GGA-PBE run on SnGe2S5Se, sheet finished: computed energy band gap = 0.81 eV